r2SCAN predicts that orthorhombic NiTiS₂ (nickel titanium sulfide) (#62) has an absorption of a small sphere in water (400 to 700 nm) of 15 μm²/μm³ and an absorption of a small sphere in water (700 to 1350 nm) of 5.4 μm²/μm³. r2SCAN predicts that trigonal La₃Zn₂Sn intermetallic (#164) has an absorption of a small sphere in water (400 to 700 nm) of 17 μm²/μm³ and an absorption of a small sphere in water (700 to 1350 nm) of 5.0 μm²/μm³.